compound; space group; theory; intrinsic resistivity at 300 K [μΩ·cm]
CuS2; Pnnm, orthorhombic; DFT (r2SCAN); 21.3